Calculated properties

[a mean-field microkinetic model on optB88-vdW//rev-vdW-DF2 (worse than guessing on published processes)] thermal Ir ALD on Ir(211) using (MeCp)Ir(CHD) followed by O3, doses: 10 Pa for 2 s then 100 Pa for 10 s, with 5 s purges, chd: 1,3-cyclohexadiene (remark: this model missed its lab check; every site acts as a step edge in the model; the precursor already loosens a ligand as it lands; the model has no sink for the precursor's carbon, so any that stays limits growth; crowding rests on a rough rule; saturation is unsure, as dense layers rebuild the surface; no growth of Ir, with solid IrO2 favoured; that may be false, as this functional puts deposition too far uphill): net Ir loading per cycle at T = 100 °C = 0.00 atoms/nm²